Computed values

formula; case; theory; remark; quadrupole coupling C_Q of ⁷¹Ga [MHz]
amorphous ternary oxide containing gallium and zinc in a mole ratio of 1 to 2; "Ga atom (bonded to 4 O; 3.32 Å from the defect) at an O vacancy holding one H (charge +1; as H on metal; the missing O was bonded to 1 Ga and 2 Zn; nearest metals Ga at 1.7 Å, Zn at 1.9 Å, Zn at 3.3 Å, Zn at 3.3 Å and Ga at 3.3 Å)"; HSE06 on r2SCAN geometries; "such values missed their lab check; a learned potential made the glass"; -21.4
amorphous ternary oxide containing gallium and zinc in a mole ratio of 1 to 1; "Ga atom (bonded to 4 O; 3.62 Å from the defect) at an O vacancy (charge +2; the missing O was bonded to 2 Ga and 1 Zn; nearest metals Ga at 1.7 Å, Ga at 2.0 Å, Zn at 2.3 Å, Ga at 2.6 Å and Ga at 2.7 Å)"; HSE06 on r2SCAN geometries; "such values missed their lab check; a learned potential made the glass"; -15.1